TiSi2 (Fddd), free-standing 1.24 nm thick (111) film, with a the shortest axis and c the longest, 20 atomic layers, both faces Si-terminated and cut 0.28 Å above the next Si layer, with 4.4 H atoms/nm² adsorbed in an ordered layer on the top face, 300 K, current along [1-10], by projection on atomic spheres; r2SCAN; proportion of the total ballistic conductance G_bal in atomic plane 12 from the top (a plane of silicon) 1.3 %; proportion of the total ballistic conductance G_bal in atomic plane 13 from the top (a plane of silicon) 1.6 %; proportion of the total ballistic conductance G_bal in atomic plane 14 from the top (a plane of silicon) 1.2 %; proportion of the total ballistic conductance G_bal in atomic plane 15 from the top (a plane of silicon) 1.4 %; proportion of the total ballistic conductance G_bal in atomic plane 16 from the top (a plane of titanium) 15.2 %; proportion of the total ballistic conductance G_bal in atomic plane 17 from the top (a plane of titanium) 14.7 %
ScAl (Pm-3m), unsupported 1.19-nm-thick nanosheet with (110) faces, made, 5-layer slab at 300 K, current in the [001] direction, from site projections within atomic spheres; r2SCAN; relative contribution of atomic layer 1 from the top (aluminum and scandium) to the ballistic conductance 22.6 %; relative contribution of atomic layer 2 from the top (aluminum and scandium) to the ballistic conductance 17.5 %; relative contribution of atomic layer 3 from the top (aluminum and scandium) to the ballistic conductance 19.8 %